r²SCAN run on amorphous Ga-Zn oxide (Ga:Zn = 2:1), O atom (bonded to 1 Ga and 2 Zn; to 1 Ga and 3 Zn without the defect; 2.58 Å from the defect) at interstitial H (charge +1; as a hydroxyl; nearest metals Ga at 2.4 Å, Ga at 2.5 Å, Zn at 2.8 Å, Zn at 2.9 Å and Zn at 3.3 Å) (remark: such values missed their lab check; a learned potential made the glass; includes a lasting rearrangement of the glass) finished: oxygen-17 quadrupolar coupling C_Q = 5.01 MHz, EFG asymmetry parameter η = 0.66